According to PET-MAD-S 1.6 (machine-learned potential), Ge in Fm-3m (at 1.5 GPa) has a H − H_diamond of 548.0 meV atom⁻¹.